Computed values

At the PBE level, a (110) slab of GaAs (16.3 Å thin film) shows a theoretical band gap of 0.71 eV. Measurements on bulk GaAs (F-43m) find a band gap of 1.42 eV (298 K, direct).
According to PBE, Li(i)^0 in In2GaSb3 (P3m1) (24-atom supercell, elemental reference states) (remark: doubtful: it includes the strain energy of another functional's geometry) has a defect formation energy of -0.11 eV.